Simulation summary

According to PET-MAD-S 1.6+D3(BJ) (machine-learned potential), zirconium trisulfide (ZrS3) (P21/m, #11) (+4.5% shear deformation between [001] and [010]) has a strain energy E_s of 2.745 meV atom⁻¹ and a shear stress component of 0.916 GPa.